Simulation summary

mBEEF predicts that Nb2Rh2In (I4/mmm) has an average DOS within approximately ±0.2 eV of the Fermi level of 0.954 states/eV per atom. HSE06+D3 predicts that C<sub>8</sub>H<sub>8</sub>N<sub>18</sub>O<sub>8</sub> (P-1, no. 2) (-1% biaxial strain in the (001) plane) has a longest O bond length in the first coordination shell of 1.226 Å and a (001) out-of-plane strain of 1.757 %. GW (G0W0@r2SCAN) predicts that CH<sub>3</sub>F (P2<sub>1</sub>/c, no. 14) has a calculated E<sub>g</sub> of 11.61 eV. PET-MAD-S 1.6+D3(BJ) (machine-learned potential) gives Hf<sub>2</sub>Sn<sub>3</sub>S<sub>2</sub>Se<sub>8</sub> (P3m1, no. 156) (+1.5% biaxial strain in the (0001) plane) an E<sub>strain</sub> of 4.686 meV/atom and a direction-averaged in-plane stress σ<sub>ip</sub> (positive for tension) of 1.960 GPa. PBEsol+SOC gives LuLa<sub>3</sub>O (Pm-3m, no. 221) an average DOS within approximately ±0.4 eV of the Fermi level of 0.909 states/eV per atom. DFT-PBEsol gives Ag<sub>2</sub>Ge<sub>3</sub> (P6<sub>3</sub>/mmc, no. 194) a V/N of 19.5 Å^3/atom. LAK predicts that PbZn3Te4 (R3m) (remark: doubtful: it includes the strain energy of another functional's geometry) has a formation energy of -0.50 eV atom⁻¹. PET-OMat-S (machine-learned potential) predicts that HfZrZn<sub>2</sub>Ga<sub>4</sub> (I4/mmm, no. 139) (+1% biaxial strain in the (110) plane, other dimensions held) has an E<sub>strain</sub> of 2.532 meV/atom and a direction-averaged in-plane stress σ<sub>ip</sub> (positive for tension) of 2.236 GPa. DFT-HSE06 predicts that andalusite (Al<sub>2</sub>SiO<sub>5</sub>) has a calculated E<sub>g</sub> of 6.83 eV. In experiments on it, the band gap is 9.2 eV (andalusite, 300 K, normal-incidence specular reflectance). PET-OMAD-S (machine-learned potential) gives CaRu<sub>2</sub>BSi<sub>2</sub> (P4/mmm, no. 123) an elastic modulus C<sub>44</sub> of 68.32 GPa, a Poisson's ratio (Hill) of 0.227, a longitudinal wave velocity of the polycrystalline aggregate of 7.022 km s⁻¹, a speed of sound (shear waves, polycrystal) of 4.173 km s⁻¹ and a Debye characteristic temperature from elastic data of 560.9 K. EAM (force field) gives TaWCo<sub>6</sub> (I4mm, no. 107) a V/N of 12.3 Å^3/atom. vdW-DF2 gives TiBiO<sub>3</sub> (R-3c, no. 167) a V/N of 13.1 Å^3/atom. DFT-r2SCAN predicts that SbP (C2/m, no. 12) (at 1 GPa) has a longest P bond length in the first coordination shell of 2.198 Å and a volumetric change of -3.162 %. DFT-HSE06 gives B<sub>5</sub>AlN<sub>4</sub>P<sub>2</sub> (R3, no. 146) (+1% biaxial strain in the (0001) plane) a (0001) out-of-plane strain of -0.558 %. DFT-PBEsol predicts that MgCd<sub>3</sub>S<sub>2</sub>Se<sub>2</sub> (Fmm2, no. 42) has a V/N of 25.9 Å^3/atom. rev-vdW-DF2 gives Al<sub>3</sub>PSeS<sub>2</sub> (Cm, no. 8) an electron effective mass m* of 0.34 m₀. DFT-PBEsol predicts that NaMnAs (P4/nmm) (at 4.5 GPa) has a speed of sound (shear waves, polycrystal) of 2.602 km s⁻¹ and a Debye characteristic temperature from elastic data of 342.2 K. DFT-PBEsol predicts that ScInSe<sub>2</sub> (R-3m, no. 166) (on the lattice of DyInSe2) has a compression modulus of 32 GPa. DFT (LDA) gives HfZr<sub>2</sub>Zn<sub>3</sub> (I4/mmm, no. 139) (I4/mmm order with 67% unlike pairs) an average DOS within approximately ±0.4 eV of the Fermi level of 0.509 states/eV per atom. DFT (LDA) predicts that PbNbO<sub>3</sub> (Pm-3m, no. 221) (on the lattice of PbTiO3) has an average DOS within approximately ±0.2 eV of the Fermi level of 0.351 states/eV per atom. DFT-r2SCAN predicts that NaGeO (I4/mmm, no. 139) has a density ρ of 3.715 g/cc, an average nearest-neighbor distance of 1.953 Å, an a-axis lattice constant of 3.182 Å, a c-axis length of 19.71 Å and a ⟨d<sub>NN</sub>⟩ (Na site, 5-fold coordination) of 2.306 Å. r2SCAN+SOC predicts that GeSb<sub>2</sub>S<sub>2</sub>Te<sub>2</sub> (Imm2, no. 44) (remark: doubtful: it includes the strain energy of another functional's geometry) has a formation energy of -0.07 eV atom⁻¹. DFT-r2SCAN predicts that Rh5Al3 (Cmmm) (-0.5% biaxial strain in the (001) plane) has a calculated E<sub>g</sub> of 0.00 eV. SG4 predicts that Y<sub>2</sub>SnN (P6<sub>3</sub>/mmc, no. 194) has an average DOS within approximately ±0.2 eV of the Fermi level of 0.296 states/eV per atom. mBJ gives Y<sub>3</sub>Sc<sub>3</sub>Ta<sub>2</sub>O<sub>14</sub> (C2, no. 5) an electron effective mass m* of 1.44 m₀. r2SCAN+D3(BJ) predicts that C<sub>2</sub>H<sub>6</sub>Zn (P2<sub>1</sub>/c, no. 14) (remark: doubtful) has an orientationally averaged effective hole mass (harmonic average) of 2.448 m₀. DFT (LDA) gives ScCo<sub>3</sub>B<sub>2</sub> (P6/mmm, no. 191) (+0.75% shear strain between [11-20] and [0001]) a calculated E<sub>g</sub> of 0.00 eV. DFT-PBEsol predicts that Zr<sub>5</sub>N<sub>4</sub> (R-3m, no. 166) (at 5 GPa) has a V/N of 12.8 Å^3/atom. DFT-r2SCAN predicts that hexagonal FeGe (P6/mmm, no. 191) has an elastic modulus C<sub>13</sub> of 37.64 GPa, an elastic modulus C<sub>33</sub> of 221.6 GPa, an elastic modulus C<sub>44</sub> of 51.18 GPa, a max. atomic spin moment m<sub>s</sub> of 2.377 μ_B, a Poisson's ratio (Hill) of 0.246 and a longitudinal wave velocity of the polycrystalline aggregate of 5.328 km s⁻¹. When it is measured, the ordered moment is 1.67 μB (hexagonal, for Fe, 4.2 K). rev-vdW-DF2 gives SnTe<sub>2</sub> (R-3m, no. 166) (at 2 GPa) a V/N of 30.2 Å^3/atom. DFT-HSE06 predicts that CuBiTe3 (Cmc21) has a formation energy of -0.17 eV atom⁻¹. DFT-PBEsol predicts that Nb<sub>3</sub>WCo<sub>8</sub>Al<sub>4</sub> (Pm-3m, no. 221) has a density ρ of 8.539 g/cc, an average nearest-neighbor distance of 2.526 Å, an a-axis lattice constant of 5.873 Å and a ⟨d<sub>NN</sub>⟩ (W site, 8-fold coordination) of 2.509 Å.